Calculated properties

aqueous conversion of [Cu(H2PO4)(H2O)3] (roughly tetrahedral, singlet, ligand bound by 1 phosphoryl O, protonated at phosphoryl O ×2) to [Cu(H2PO4)(H2O)2] (T-shaped, singlet, ligand bound by 1 phosphoryl O, protonated at phosphoryl O ×2), balanced by liquid water; ligand, in any protonation state: phosphate by PBE0-D3(BJ)/SMD//B3LYP-D4 with no outer waters (remark: not checked against measurements) => standard Gibbs energy change at 25 °C -13.8 kJ mol⁻¹